Calculated properties

1. Cd2GeSiAs4 (I-4), at 3 GPa: SG4 frequency of the lowest Γ-point optical mode (negative values denote imaginary frequencies) 27.55 cm⁻¹